DFT results

Experimentally, BiFeO3 (perovskite) has a saturation moment per atom of 0.01 μB (in a saturating field, 5 K, weak ferromagnetism of canted antiferromagnet, epitaxial film, SQUID magnetometry). MS-PBEl predicts that β-BiFeO3 (space group Pnma) (remark: not the ground state) has a net magnetic moment of 1.0 μB/atom.
DFT (PBEsol) gives orthorhombic Fe-Co-Pd-Pt compound Fe5CoPd3Pt (space group No. 25) a net magnetic moment of 1.7 μB/atom.
WC gives L12 Fe3Ga (space group Pm-3m) (-0.75% uniaxial strain along [111]) a net magnetic moment of 1.7 μB/atom.
PBEsol+SOC predicts that Mn2Rh3Bi (space group P-3m1) has a net magnetic moment of 1.5 μB/atom.
PBEsol+U predicts that orthorhombic terbium platinum carbide TbPtC2 (space group No. 38) (+2% [100] uniaxial strain) has a net magnetic moment of 1.5 μB/atom.
MS2 gives cubic cesium potassium vanadium iodide Cs2KVI6 (space group No. 225) a net magnetic moment of 0.2 μB/atom.
AM05 predicts that Pu (space group I4/mmm) has a net magnetic moment of 0.0 μB/atom.
SOGGA predicts that orthorhombic titanium vanadium chromium nitride TiV2CrN4 (space group No. 74) (ordering with Imma symmetry, 46% of pairs unlike) has a net magnetic moment of 0.3 μB/atom.
HSE06 hybrid DFT predicts that tetragonal Cd2FeO3Cl (space group No. 129) has a net magnetic moment of 0.7 μB/atom.
HISS gives orthorhombic zirconium chromium arsenide ZrCrAs (space group No. 62) a net magnetic moment of 0.0 μB/atom.
PBEsol+SOC gives Sr2CrTaO6 (space group P4/mbm) (spins ferromagnetic) a net magnetic moment of 0.3 μB/atom.
WC gives trigonal Eu2H3F (space group No. 164) a net magnetic moment of 2.3 μB/atom.
HSE06 hybrid DFT predicts that orthorhombic VSTe (space group No. 24) (in the unit cell of SnSTe) has a net magnetic moment of 0.3 μB/atom.
DFT (PBEsol) predicts that FeV2InN (space group P4/mmm) (on the lattice of FeCo2InN) has a net magnetic moment of 0.3 μB/atom.
In the lab, MnAlGe (Cu2Sb type, P4/nmm) shows a saturation moment per atom of 0.567 μB (spontaneous moment). HISS predicts that orthorhombic manganese aluminum germanide MnAlGe (space group No. 59) (udud magnetic order) has a net magnetic moment of 0.0 μB/atom.
r2SCAN meta-GGA predicts that trigonal Pt-Co-Pd compound Pt3Co5Pd2 (space group No. 156) has a net magnetic moment of 1.2 μB/atom.